Simulation summary

Crystal, System, Method, Remark, Total electron-impact ionization cross section at 50 eV [Å²], Total electron-impact ionization cross section at 70 eV [Å²], Total electron-impact ionization cross section at 100 eV [Å²], Total electron-impact ionization cross section at 200 eV [Å²], Total electron-impact ionization cross section at 500 eV [Å²], Total electron-impact ionization cross section at 1000 eV [Å²]
gaseous Al(SiH3)Cl, name: chloro(silyl)aluminium, binary-encounter-Bethe (BEB) theory on Hartree-Fock orbitals with an ωB97M-V threshold, not checked against measurements, 11.1, 11.0, 10.1, 7.43, 4.09, 2.41
gaseous Ti(C5Me5)(OMe)2, name: dimethoxo(pentamethylcyclopentadienyl)titanium, binary-encounter-Bethe (BEB) theory on Hartree-Fock orbitals with an ωB97M-V threshold, not checked against measurements; Hartree-Fock's electronic state may differ from DFT's, 33.6, 35.9, 35.3, 28.4, 16.8, 10.3
gaseous Ir(Me-amd)(C2H4)2, "name: (N,N'-dimethylacetamidinato)bis(ethylene)iridium", binary-encounter-Bethe (BEB) theory on Hartree-Fock orbitals with an ωB97M-V threshold, not checked against measurements; Hartree-Fock's electronic state may differ from DFT's, 29.8, 31.5, 30.7, 24.5, 14.4, 8.77
gaseous Nb(O)H, name: hydridooxoniobium, binary-encounter-Bethe (BEB) theory on Hartree-Fock orbitals with an ωB97M-V threshold, not checked against measurements; Hartree-Fock's electronic state may differ from DFT's, 6.68, 6.95, 6.75, 5.41, 3.23, 1.97
gaseous Zn(Me-amd), "name: (N,N'-dimethylacetamidinato)zinc", binary-encounter-Bethe (BEB) theory on Hartree-Fock orbitals with an ωB97M-V threshold, not checked against measurements, 15.8, 16.9, 16.6, 13.6, 8.32, 5.18
gaseous Nb(SH)3, name: tris(sulfanyl)niobium, binary-encounter-Bethe (BEB) theory on Hartree-Fock orbitals with an ωB97M-V threshold, not checked against measurements; Hartree-Fock's electronic state may differ from DFT's, 16.3, 16.5, 15.5, 11.7, 6.64, 3.96
gaseous MoO(NH2), name: amidooxomolybdenum, binary-encounter-Bethe (BEB) theory on Hartree-Fock orbitals with an ωB97M-V threshold, not checked against measurements; Hartree-Fock's electronic state may differ from DFT's, 7.92, 8.48, 8.42, 6.94, 4.21, 2.59
gaseous Mg(OMe), name: methoxomagnesium, binary-encounter-Bethe (BEB) theory on Hartree-Fock orbitals with an ωB97M-V threshold, not checked against measurements, 7.53, 7.68, 7.30, 5.67, 3.29, 1.98
gaseous InEt, name: ethylindium, binary-encounter-Bethe (BEB) theory on Hartree-Fock orbitals with an ωB97M-V threshold, not checked against measurements, 10.2, 10.6, 10.1, 8.00, 4.77, 2.93
gaseous Ir(CNMe), name: (methyl isocyanide)iridium, binary-encounter-Bethe (BEB) theory on Hartree-Fock orbitals with an ωB97M-V threshold, not checked against measurements; Hartree-Fock's electronic state may differ from DFT's, 12.6, 13.1, 12.7, 10.1, 5.98, 3.64
gaseous Ta(NtBu)(NH2)2, name: diamido(tert-butylimido)tantalum, binary-encounter-Bethe (BEB) theory on Hartree-Fock orbitals with an ωB97M-V threshold, not checked against measurements; Hartree-Fock's electronic state may differ from DFT's, 21.7, 22.9, 22.3, 17.7, 10.4, 6.33
gaseous Ga(NEt2)3, name: tris(diethylamido)gallium, binary-encounter-Bethe (BEB) theory on Hartree-Fock orbitals with an ωB97M-V threshold, not checked against measurements, 38.2, 40.9, 40.1, 32.2, 19.2, 11.7
gaseous Mo(EtCp)(CO)2(NO), name: dicarbonyl(ethylcyclopentadienyl)(nitrosyl)molybdenum, binary-encounter-Bethe (BEB) theory on Hartree-Fock orbitals with an ωB97M-V threshold, not checked against measurements; its ionization threshold is unsure; Hartree-Fock's electronic state may differ from DFT's, 25.8, 28.0, 27.8, 22.8, 13.7, 8.40
gaseous AlCl(NHtBu), name: (tert-butylamido)chloroaluminium, binary-encounter-Bethe (BEB) theory on Hartree-Fock orbitals with an ωB97M-V threshold, not checked against measurements, 17.7, 18.6, 17.9, 14.0, 8.12, 4.89
gaseous MnMe, name: methylmanganese, binary-encounter-Bethe (BEB) theory on Hartree-Fock orbitals with an ωB97M-V threshold, not checked against measurements; Hartree-Fock's electronic state may differ from DFT's; a ground state's spin is unsure, 7.21, 7.30, 6.95, 5.50, 3.31, 2.04
gaseous TiCpMe2, name: (cyclopentadienyl)dimethyltitanium, binary-encounter-Bethe (BEB) theory on Hartree-Fock orbitals with an ωB97M-V threshold, not checked against measurements; Hartree-Fock's electronic state may differ from DFT's, 20.3, 21.2, 20.5, 16.2, 9.44, 5.72
gaseous W(CO)3, name: tricarbonyltungsten, binary-encounter-Bethe (BEB) theory on Hartree-Fock orbitals with an ωB97M-V threshold, not checked against measurements; Hartree-Fock's electronic state may differ from DFT's, 13.4, 14.3, 14.2, 11.7, 7.13, 4.39
gaseous B(NMe2)2, name: bis(dimethylamido)boron, binary-encounter-Bethe (BEB) theory on Hartree-Fock orbitals with an ωB97M-V threshold, not checked against measurements, 16.2, 17.3, 16.9, 13.4, 7.88, 4.78
gaseous HfS, name: hafnium monosulfide, binary-encounter-Bethe (BEB) theory on Hartree-Fock orbitals with an ωB97M-V threshold, not checked against measurements; Hartree-Fock's electronic state may differ from DFT's, 10.2, 9.87, 8.96, 6.52, 3.60, 2.13
gaseous Ni(allyl)2, name: bis(allyl)nickel, binary-encounter-Bethe (BEB) theory on Hartree-Fock orbitals with an ωB97M-V threshold, not checked against measurements; Hartree-Fock's electronic state may differ from DFT's, 16.0, 17.1, 17.0, 14.1, 8.74, 5.44
gaseous SnMe2(SiH3), name: dimethyl(silyl)tin, binary-encounter-Bethe (BEB) theory on Hartree-Fock orbitals with an ωB97M-V threshold, not checked against measurements, 14.7, 14.8, 13.8, 10.3, 5.74, 3.41
gaseous AlH2(NMe3), name: dihydrido(trimethylamine)aluminium, binary-encounter-Bethe (BEB) theory on Hartree-Fock orbitals with an ωB97M-V threshold, not checked against measurements, 14.2, 14.6, 13.9, 10.7, 6.12, 3.68
gaseous W(CO)3(N2), name: tricarbonyl(dinitrogen)tungsten, binary-encounter-Bethe (BEB) theory on Hartree-Fock orbitals with an ωB97M-V threshold, not checked against measurements; its ionization threshold is unsure; Hartree-Fock's electronic state may differ from DFT's, 15.1, 16.4, 16.4, 13.7, 8.36, 5.16
gaseous ZnEt2(NHMe2), name: (dimethylamine)diethylzinc, binary-encounter-Bethe (BEB) theory on Hartree-Fock orbitals with an ωB97M-V threshold, not checked against measurements, 20.9, 22.3, 21.9, 17.7, 10.7, 6.61
gaseous Sn(OtBu)3, name: tris(tert-butoxo)tin, binary-encounter-Bethe (BEB) theory on Hartree-Fock orbitals with an ωB97M-V threshold, not checked against measurements, 35.5, 38.3, 37.9, 30.5, 18.1, 11.0
gaseous Mo(NtBu)(NH2), name: amido(tert-butylimido)molybdenum, binary-encounter-Bethe (BEB) theory on Hartree-Fock orbitals with an ωB97M-V threshold, not checked against measurements; Hartree-Fock's electronic state may differ from DFT's, 18.9, 20.0, 19.6, 15.6, 9.23, 5.60
gaseous SnMe2(OH), name: hydroxodimethyltin, binary-encounter-Bethe (BEB) theory on Hartree-Fock orbitals with an ωB97M-V threshold, not checked against measurements, 11.1, 11.6, 11.2, 8.76, 5.09, 3.07
gaseous GeH2(NH3), name: amminedihydridogermanium, binary-encounter-Bethe (BEB) theory on Hartree-Fock orbitals with an ωB97M-V threshold, not checked against measurements, 8.28, 8.21, 7.58, 5.61, 3.14, 1.86
gaseous GeMe2Et, name: ethyldimethylgermanium, binary-encounter-Bethe (BEB) theory on Hartree-Fock orbitals with an ωB97M-V threshold, not checked against measurements, 14.7, 15.3, 14.6, 11.3, 6.45, 3.87
gaseous BF2(OH2), name: aquadifluoroboron, binary-encounter-Bethe (BEB) theory on Hartree-Fock orbitals with an ωB97M-V threshold, not checked against measurements, 4.76, 5.53, 5.83, 5.22, 3.38, 2.14
gaseous Ta(NMe2)4, name: tetrakis(dimethylamido)tantalum, binary-encounter-Bethe (BEB) theory on Hartree-Fock orbitals with an ωB97M-V threshold, not checked against measurements; Hartree-Fock's electronic state may differ from DFT's, 34.1, 36.3, 35.4, 28.2, 16.6, 10.1
gaseous InMe(acac), name: (acetylacetonato)(methyl)indium, binary-encounter-Bethe (BEB) theory on Hartree-Fock orbitals with an ωB97M-V threshold, not checked against measurements, 18.9, 20.4, 20.3, 16.7, 10.1, 6.23